AgPd<sub>7</sub>O<sub>12</sub> (P2/m) was studied in r²SCAN+U, where its shear modulus equals 59 GPa and its Young's modulus equals 160 GPa.